r2SCAN+rVV10 run on Au [P4132] finished: calculated band gap = 0.0 eV; vs experiment: Au (phase not stated): band gap 0 eV (a metal, no gap)
HSE06+D3 run on LaMgNTe [R3m] finished: calculated band gap = 3.0 eV